* Cl-covered ZrN(100) at a coverage of 4.8 Cl atoms/nm², starting from the clean surface, reaction HCl(g) → Cl(surface) + 1/2 H2(g), lateral cell area of 0.84 nm²: rev-vdW-DF2//r2SCAN+rVV10 (remark: not checked against measurements) average ΔE of reaction over the coverage range from zero to the present coverage -2.07 eV
* initially bare Si(111), with adatoms and rest atoms (2×2), after adsorbing 1.3 Cl per nm², reaction 1/2 Cl2(g) → Cl(surface), 1.53 nm² cell: rev-vdW-DF2//r2SCAN+rVV10 (remark: r2SCAN+rVV10 missed its lab check on metals) average ΔE of reaction over the coverage range from zero to the present coverage -2.51 eV
* H-terminated Ge(111) (one H per top Ge atom) with 0.8 HCl per nm² adsorbed, reaction HCl(g) → HCl(surface, split or whole), lateral cell area of 1.25 nm²: rev-vdW-DF2//r2SCAN+rVV10 (remark: r2SCAN+rVV10 missed its lab check on metals; a rebuilt layer, which a real surface needn't reach) average ΔE of reaction over the coverage range from zero to the present coverage 0.00 eV
* ruthenium (10-10) surface, bare before adsorption, with 4.4 × 10¹⁴ N atoms/cm² adsorbed, reaction 1/2 N2(g) → N(surface), lateral cell area of 0.92 nm²: rev-vdW-DF2//r2SCAN+rVV10 (remark: r2SCAN+rVV10 missed its lab check; r2SCAN+rVV10's magnetism here may be an artefact) average ΔE of reaction over the coverage range from zero to the present coverage -0.79 eV, mean reaction energy between 2.2 nm⁻² and this coverage -0.82 eV
* initially bare GaN(10-10), after replacing 3.0 N per nm² by 3 Br each, reaction N(surface) + 3/2 Br2(g) → 3 Br(surface) + 1/2 N2(g), 0.99 nm² cell: RPBE//r2SCAN+rVV10 (remark: not checked against measurements; a rebuilt layer, which a real surface needn't reach) average ΔE of reaction over the coverage range from zero to the present coverage -3.33 eV
* Br-covered GaAs(110) at a coverage of 4.4 Br atoms/nm², starting from the clean surface, reaction HBr(g) → Br(surface) + 1/2 H2(g), lateral cell area of 1.35 nm²: RPBE//r2SCAN+rVV10 (remark: r2SCAN+rVV10 missed its lab check on metals; a rebuilt layer, which a real surface needn't reach) average ΔE of reaction over the coverage range from zero to the present coverage -0.67 eV
* clean C(100)-(2×1) surface of diamond, with symmetric dimers, after uptake of 15.8 Cl atoms/nm², reaction 1/2 Cl2(g) → Cl(surface), lateral cell area of 1.01 nm²: rev-vdW-DF2//r2SCAN+rVV10 (remark: r2SCAN+rVV10 missed its lab check on metals; a rebuilt layer, which a real surface needn't reach; r2SCAN+rVV10's magnetism here may be an artefact) average ΔE of reaction over the coverage range from zero to the present coverage -0.91 eV, mean reaction energy between 11.9 nm⁻² and this coverage 0.21 eV
* initially bare rutile GeO2(110), after replacing 2.8 O per nm² by 2 Cl each, reaction O(surface) + Cl2(g) → 2 Cl(surface) + 1/2 O2(g), 1.07 nm² cell: HSE06//r2SCAN+rVV10 (remark: not checked against measurements; sensitive to the slab's thickness) average ΔE of reaction over the coverage range from zero to the present coverage -0.11 eV